First-principles data

| Compound | Space group | Method | Result |
|---|---|---|---|
| AgZnAsO4 | I-4 | r2SCAN | per-axis rms displacement of Ag atoms from equilibrium at 0 K 0.056 Å; per-axis rms displacement of Zn atoms from equilibrium at 0 K 0.050 Å; per-axis rms displacement of As atoms from equilibrium at 0 K 0.040 Å; per-axis rms displacement of O atoms from equilibrium at 0 K 0.065 Å |
| ordered Mg<sub>2</sub>Ge<sub>0.5</sub>Si<sub>0.5</sub> | R-3m | r2SCAN | per-axis rms displacement of Mg atoms from equilibrium at 0 K 0.059 Å; per-axis rms displacement of Ge atoms from equilibrium at 0 K 0.042 Å; per-axis rms displacement of Si atoms from equilibrium at 0 K 0.052 Å |
| K<sub>2</sub>CdSb(SH)S<sub>3</sub> | P-1 | r²SCAN+rVV10 | per-axis rms displacement of K atoms from equilibrium at 0 K 0.069 Å; per-axis rms displacement of Cd atoms from equilibrium at 0 K 0.047 Å; per-axis rms displacement of Sb atoms from equilibrium at 0 K 0.043 Å; per-axis rms displacement of H atoms from equilibrium at 0 K 0.182 Å; per-axis rms displacement of S atoms from equilibrium at 0 K 0.063 Å |
| NaZnHP<sub>2</sub>O<sub>7</sub> | P-1 | r2SCAN | per-axis rms displacement of Na atoms from equilibrium at 0 K 0.075 Å; per-axis rms displacement of Zn atoms from equilibrium at 0 K 0.044 Å; per-axis rms displacement of H atoms from equilibrium at 0 K 0.121 Å; per-axis rms displacement of P atoms from equilibrium at 0 K 0.041 Å; per-axis rms displacement of O atoms from equilibrium at 0 K 0.059 Å |
| defect chalcopyrite ZnGa<sub>2</sub>Se<sub>4</sub> | - | r2SCAN | per-axis rms displacement of Zn atoms from equilibrium at 0 K 0.048 Å; per-axis rms displacement of Ga atoms from equilibrium at 0 K 0.044 Å; per-axis rms displacement of Se atoms from equilibrium at 0 K 0.043 Å |
| Ba<sub>3</sub>Ge<sub>2</sub>B<sub>6</sub>O<sub>16</sub> | P-1 | r2SCAN | per-axis rms displacement of Ba atoms from equilibrium at 0 K 0.038 Å; per-axis rms displacement of Ge atoms from equilibrium at 0 K 0.035 Å; per-axis rms displacement of B atoms from equilibrium at 0 K 0.052 Å; per-axis rms displacement of O atoms from equilibrium at 0 K 0.058 Å |
| RbTbCdTe3 | Cmcm | r²SCAN+rVV10 | per-axis rms displacement of Rb atoms from equilibrium at 0 K 0.058 Å; per-axis rms displacement of Tb atoms from equilibrium at 0 K 0.039 Å; per-axis rms displacement of Cd atoms from equilibrium at 0 K 0.046 Å; per-axis rms displacement of Te atoms from equilibrium at 0 K 0.042 Å |
| ZnAlCrO<sub>4</sub> | Imma | r²SCAN+U | per-axis rms displacement of Zn atoms from equilibrium at 0 K 0.039 Å; per-axis rms displacement of Al atoms from equilibrium at 0 K 0.042 Å; per-axis rms displacement of Cr atoms from equilibrium at 0 K 0.035 Å; per-axis rms displacement of O atoms from equilibrium at 0 K 0.049 Å |
| vacancy-ordered double perovskite Cs<sub>2</sub>TcCl<sub>6</sub> | Fm-3m | r²SCAN+rVV10 | per-axis rms displacement of Cs atoms from equilibrium at 0 K 0.049 Å; per-axis rms displacement of Tc atoms from equilibrium at 0 K 0.042 Å; per-axis rms displacement of Cl atoms from equilibrium at 0 K 0.062 Å |
| 2H-WS2 | P63/mmc | r²SCAN+rVV10 | per-axis rms displacement of W atoms from equilibrium at 0 K 0.027 Å; per-axis rms displacement of S atoms from equilibrium at 0 K 0.043 Å |
| RbH<sub>2</sub>PO<sub>2</sub> | Pnma | r2SCAN | per-axis rms displacement of Rb atoms from equilibrium at 0 K 0.057 Å; per-axis rms displacement of H atoms from equilibrium at 0 K 0.168 Å; per-axis rms displacement of P atoms from equilibrium at 0 K 0.068 Å; per-axis rms displacement of O atoms from equilibrium at 0 K 0.085 Å |
| YAlS<sub>3</sub> | Pnma | r2SCAN | per-axis rms displacement of Y atoms from equilibrium at 0 K 0.042 Å; per-axis rms displacement of Al atoms from equilibrium at 0 K 0.054 Å; per-axis rms displacement of S atoms from equilibrium at 0 K 0.050 Å |
| Sr<sub>2</sub>BN<sub>2</sub>I | P2<sub>1</sub>/m | r2SCAN | per-axis rms displacement of Sr atoms from equilibrium at 0 K 0.045 Å; per-axis rms displacement of B atoms from equilibrium at 0 K 0.062 Å; per-axis rms displacement of N atoms from equilibrium at 0 K 0.065 Å; per-axis rms displacement of I atoms from equilibrium at 0 K 0.047 Å |
| orthorhombic Ti<sub>3</sub>Sn | - | r2SCAN | per-axis rms displacement of Ti atoms from equilibrium at 0 K 0.045 Å; per-axis rms displacement of Sn atoms from equilibrium at 0 K 0.034 Å |
| TlSmSe<sub>2</sub> | R-3m | r²SCAN+rVV10 | per-axis rms displacement of Tl atoms from equilibrium at 0 K 0.045 Å; per-axis rms displacement of Sm atoms from equilibrium at 0 K 0.037 Å; per-axis rms displacement of Se atoms from equilibrium at 0 K 0.044 Å |
| K3Co2F7 | C2 | r²SCAN+U | per-axis rms displacement of K atoms from equilibrium at 0 K 0.060 Å; per-axis rms displacement of Co atoms from equilibrium at 0 K 0.040 Å; per-axis rms displacement of F atoms from equilibrium at 0 K 0.070 Å |
| ordered Mg<sub>0.25</sub>Cd<sub>0.75</sub>S | P-43m | r²SCAN+rVV10 | per-axis rms displacement of Mg atoms from equilibrium at 0 K 0.060 Å; per-axis rms displacement of Cd atoms from equilibrium at 0 K 0.047 Å; per-axis rms displacement of S atoms from equilibrium at 0 K 0.054 Å |
| MgZn3Te4 | I-42m | r²SCAN+rVV10 | per-axis rms displacement of Mg atoms from equilibrium at 0 K 0.062 Å; per-axis rms displacement of Zn atoms from equilibrium at 0 K 0.051 Å; per-axis rms displacement of Te atoms from equilibrium at 0 K 0.040 Å |
| Mg<sub>6</sub>HfO<sub>8</sub> | Fm-3m | r2SCAN | per-axis rms displacement of Mg atoms from equilibrium at 0 K 0.051 Å; per-axis rms displacement of Hf atoms from equilibrium at 0 K 0.027 Å; per-axis rms displacement of O atoms from equilibrium at 0 K 0.052 Å |
| Ca<sub>2</sub>AlMoO<sub>6</sub> | P2<sub>1</sub>/c | r²SCAN+U | per-axis rms displacement of Ca atoms from equilibrium at 0 K 0.048 Å; per-axis rms displacement of Al atoms from equilibrium at 0 K 0.043 Å; per-axis rms displacement of Mo atoms from equilibrium at 0 K 0.030 Å; per-axis rms displacement of O atoms from equilibrium at 0 K 0.055 Å |
| Sr2Zn2As3 | C2/m | r2SCAN | per-axis rms displacement of Sr atoms from equilibrium at 0 K 0.043 Å; per-axis rms displacement of Zn atoms from equilibrium at 0 K 0.049 Å; per-axis rms displacement of As atoms from equilibrium at 0 K 0.042 Å |
| Hf<sub>3</sub>SnO<sub>8</sub> | P2 | r2SCAN | per-axis rms displacement of Hf atoms from equilibrium at 0 K 0.028 Å; per-axis rms displacement of Sn atoms from equilibrium at 0 K 0.029 Å; per-axis rms displacement of O atoms from equilibrium at 0 K 0.053 Å |
| CaHBr | P4/nmm | r²SCAN+rVV10 | per-axis rms displacement of Ca atoms from equilibrium at 0 K 0.053 Å; per-axis rms displacement of H atoms from equilibrium at 0 K 0.136 Å; per-axis rms displacement of Br atoms from equilibrium at 0 K 0.048 Å |
| SrBr<sub>2</sub>·H<sub>2</sub>O | Pnma | r2SCAN | per-axis rms displacement of Sr atoms from equilibrium at 0 K 0.051 Å; per-axis rms displacement of O atoms from equilibrium at 0 K 0.073 Å; per-axis rms displacement of H atoms from equilibrium at 0 K 0.174 Å; per-axis rms displacement of Br atoms from equilibrium at 0 K 0.052 Å |